Formula & Space group & Theory & Result & observed \\
\hline
Ba1 Be1 Se4 Si1 & Ama2, No. 40 & r2SCAN meta-GGA & density 4.28 g/cm³; energy above competing phases 19 meV/atom; cohesive energy 4.16 eV/atom & - \\
Ag2CdGeTe4 & I-4 & r2SCAN meta-GGA & density 5.85 g/cm³; energy above competing phases -5 meV/atom; cohesive energy 2.69 eV/atom & - \\
tetragonal ordered Ba$_{0.5}$Sr$_{0.5}$Cu$_{2}$O$_{2}$ & I$\bar{4}$m2 & r²SCAN+U & density 5.80 g/cm³; energy above competing phases 9 meV/atom & - \\
rhombohedral cobalt oxide hydroxide (CoO(OH)) & R3m & r2SCAN meta-GGA & density 4.97 g/cm³; energy above competing phases -26 meV/atom; cohesive energy 4.43 eV/atom & CoO(OH) (R-3m): density 4.6 g/cm³ \\